Computed values

At the scalar-relativistic LDA level, a free pair of neutral strontium and osmium atoms (lowest-energy spin-unrestricted solution found) (remark: unlike r2SCAN's) shows an excess of α over β electrons at an interatomic distance of 1.8 Å of 0.00.

At the DFT-r2SCAN level, rhodium at the tantalum position (RhTa) in B-Ta$_2$O$_5$ (space group C2/c) (remark: the spin is unsure) shows an unpaired electron count at charge +4 of 0.0, an unpaired electron count at charge +3 of 1, an unpaired electron count at charge +2 of 2, an unpaired electron count at charge +1 of 3, an unpaired electron count at charge 0 of 2 and an unpaired electron count at charge -1 of 1.

At the a collision-limit estimate on ωB97M-V//PBE0-D3(BJ) level, the gas-phase reaction [InCl2(NEt2)]2 → 2 InCl2(NEt2) (remark: not checked against measurements) shows an upper limit of log10 k∞ (k∞ in s⁻¹) at 200 °C of -6.3, an upper limit of log10 k∞ (k∞ in s⁻¹) at 300 °C of -1.4 and an upper limit of log10 k∞ (k∞ in s⁻¹) at 400 °C of 2.0.

According to transition-state theory on r²SCAN+rVV10, a single Cu adatom on Cu(111) with Ta in a quarter of its top layer (remark: not checked against measurements; the added element's arrangement is assumed) has an adatom hop rate per path along the easy diffusion direction at 25 °C of 570000 s⁻¹, an adatom hop rate per path along the easy diffusion direction at 100 °C of 1.3e+07 s⁻¹, an adatom hop rate per path along the easy diffusion direction at 250 °C of 4.5e+08 s⁻¹ and an adatom hop rate per path along the easy diffusion direction at 400 °C of 3.2e+09 s⁻¹.

According to HSE06 ΔSCF on r²SCAN geometries, Cl on O's site next to a vacancy of O in α-Al2O3 (space group R-3c) (charge +1, atom: Al with 3 O at 1.79 to 2.10 Å and 1 Cl at 2.19 Å, 1.4 Å from the defect) (remark: such values missed their lab check, which had only other elements) has an Al 2p core-level shift relative to the perfect crystal of -0.10 eV.

At the RPBE//r²SCAN+rVV10 level, the reaction Co(NMe2)* + Cl* → Co vacancy + CoCl(NMe2)(g) at a top Co atom (originally bonded to 5 Cl) on CoCl$_2$(10-14) surface (1.49 nm^2 surface supercell) (remark: not checked against measurements) shows a desorption energy (E$_{des}$) of the etch product of 0.77 eV.

At the PBE0-D3(BJ)//ωB97X-D3(BJ) level, gaseous AsF2Br (name: bromodifluoroarsine) shows a vertical ionization energy of 11.08 eV.

At the PBEsol (partly with r²SCAN force constants) + T-matrix and Boltzmann transport level, nitrogen at the oxygen position (NO) in zinc oxide ZnO (q = -1, without phonon-carrier scattering, orientational average) (remark: the same calculation in r2SCAN missed its lab check on dopants that give free carriers; the defect's scattering is probably a little low) shows a n$_{defect}$ for a 10% reduction in κ$_L$ at 300 K of 2.1e+20 cm^-3.

At the DFT-PBEsol level, cubic cobalt silicide CoSi$_2$ (space group Fm-3m) (C1 fluorite lattice, compression ∥ [110], all other σ$_{ij}$ = 0) (remark: past the first instability in r2SCAN) shows a compressive load per unit instantaneous area at 22% axial shortening of 14.4 GPa.

According to rev-vdW-DF2, C$_2$H$_5$ on the mixed cobalt/silicon-terminated CoSi (100) surface has a Bader charge on the adsorbate (net) of -0.61 e, an adsorption-induced work function shift Δφ for a surface area of 1.17 nm² per adsorbate of -0.30 eV and a harmonic ν$_{max}$ of the adsorbate of 2999 cm^-1.

At the ωB97X-D3(BJ) level, gaseous GeH4 shows a total dipole moment of 0.00 D.

According to LAK on r²SCAN geometries, an In atom (bonded to 6 O at 2.09 to 2.30 Å) in amorphous indium gallium zinc oxide with an atomic ratio of In:Ga:Zn = 2:2:1 (pristine structure from quench run 8) (remark: such values missed their lab check, which had only other elements; a learned potential made the glass) has a ¹¹⁵In NQCC (C_Q) of -192 MHz.

At the optB88-vdW//rev-vdW-DF2 level, the decomposition of surface-bound CH$_2$CHCHCH$_2$O to surface-bound CH$_2$CHCHCH$_2$ and oxygen adatom on Rh(211) (remark: the same calculation in rev-vdW-DF2 missed its lab check) shows an activation energy from the adsorbed reactant of 0.76 eV.

According to LDA on r²SCAN geometries, [100](011) slip in tetragonal molybdenum silicide MoSi$_2$ (space group I4/mmm) (slip between atomic layers 0.95 Å apart, 3% compression along the plane normal, energies as enthalpies at fixed normal stress) (remark: not checked against measurements) has an unstable stacking fault energy γ$_{usf}$ with relaxation only normal to the slip plane of 2547 mJ/m².

At the r²SCAN-D4/SMD//B3LYP-D4 with no outer waters level, the aqueous conversion of [Pb(CH2N5)(H2O)4]⁺ (roughly square pyramidal, singlet, ligand bound by 1 ring N) to [Pb(CH3N5)(OH)(H2O)]⁺ (trigonal pyramidal, singlet, ligand bound by 1 ring N, protonated at ring N) (balanced by liquid water; ligand, in any protonation state: 5-aminotetrazolate) (remark: not checked against measurements) shows a standard ΔG at 25 °C of 6.8 kJ mol⁻¹.

According to r²SCAN-D4//ωB97X-D3(BJ), gaseous Ni(O)H (name: hydridooxonickel) (remark: a ground state's spin is unsure) has an electronic energy of the S = 1/2 state relative to the S = 3/2 state of -0.20 eV.

At the r²SCAN molecular dynamics level, the Al knock-on in hexagonal aluminum nitride AlN (space group P6$_3$mc) (wurtzite structure, bonded to 4 N, 192-atom cell at 0 K, kicked along [-0.7 1 -0.3 0.12], 50° from pointing at a bonded neighbour, on a line that passes 0.8 Å from the Al atom 3.0 Å ahead, one trajectory after a recoil of 39.1 eV) shows a kinetic energy of the primary knock-on atom at 35.9 fs of 0.91 eV, a kinetic energy of the primary knock-on atom at 55.24 fs of 0.15 eV, a kinetic energy of the primary knock-on atom at 82.25 fs of 0.40 eV, a kinetic energy of the primary knock-on atom at 121.45 fs of 0.18 eV, a kinetic energy of the primary knock-on atom at 182.73 fs of 0.14 eV and a kinetic energy of the primary knock-on atom at 270.38 fs of 0.18 eV.

According to r²SCAN+rVV10, the reaction Si-N + NH3 → Si-NH2 + H-N of one molecule with one Si-N bond in amorphous Si2N2O (at the bond with the lowest transition state found) (remark: barely checked against measurements; a learned potential made the glass; probably about 0.2 eV too low, to judge by coupled cluster on molecules) has a barrier height from the molecule's lowest-energy configuration adjacent to the bond of 0.45 eV.

At the r²SCAN+rVV10 level, one NH3 molecule in Si$_{44}$N$_{62}$H$_{26}$ supercell representing amorphous SiN:H with 20 at% H (at rest in the lowest-energy site of one cell, centered 0.93 Å from the nearest atom of the pristine glass, shortest contact N–H 1.89 Å) (remark: the glass is a bond-switching model; for the intact gas, which may also react with the glass; counted from a lower form of the glass) shows a 7th highest harmonic frequency from the guest-only partial Hessian of 470 cm^-1, a 8th highest harmonic frequency from the guest-only partial Hessian of 410 cm^-1, a 9th highest harmonic frequency from the guest-only partial Hessian of 260 cm^-1, a 10th highest harmonic frequency from the guest-only partial Hessian of 230 cm^-1, a 11th highest harmonic frequency from the guest-only partial Hessian of 180 cm^-1 and a 12th highest harmonic frequency from the guest-only partial Hessian of 110 cm^-1.

According to r²SCAN+rVV10, Sn-substitutional Cd in freestanding ML 1T-SnSe$_2$ has a charge state with the lowest formation energy at midgap E$_F$ of 0.00 e.

According to r²SCAN with HSE06 band edges, substitutional Br on the As site in As1 Ga1 (in the growth that favours it most, with chemical potentials relative to the elements of -1.31 eV for Br and -0.9 eV for As) (remark: not checked against measurements) has a defect formation energy of the +2 charge state for E$_F$ at the valence band edge of 0.30 eV, a defect formation energy of the 0 charge state for E$_F$ at the valence band edge of 2.85 eV and a defect formation energy with E$_F$ halfway between the VBM and CBM of 1.66 eV.

At the RPBE on r²SCAN+rVV10 geometries level, single Ta atom on free-standing monolayer 1H-WSe$_2$ with a V_WSe6 vacancy complex (one W and its six Se neighbours missing) (remark: the same calculation in r2SCAN+rVV10 missed its lab check; the empty opening is metastable) shows a binding energy at the global-minimum site with respect to the free atom, positive if bound of 9.06 eV and a relative energy of the deepest site (zero: adatom on pristine sheet) of -7.87 eV.

According to DFT-r2SCAN, oxygen vacancy in amorphous indium–gallium oxide (In:Ga atomic ratio 1:5) (E$_F$ at the CBM, referenced to ½O$_2$) (remark: a learned potential made the glass; not checked against measurements) has a σ over samples of min E$_f$ + E$_m$ (long-range), charge +2 of 0.17 eV.

At the LDA on r²SCAN+rVV10 geometries level, a free-standing rock-salt (Fm-3m) MgO(110) slab with 10 cation layers (in-plane cell optimized, areas taken as A$_0$ (as cut), no surface passivation) (remark: not checked against measurements) shows a surface energy σ (mean of both faces) of 2.37 J m-2, an energy relative to the bulk rock salt (Fm-3m) phase of 367.4 meV per cation and a magnitude of the vacuum potential step across the slab of 0.00 eV.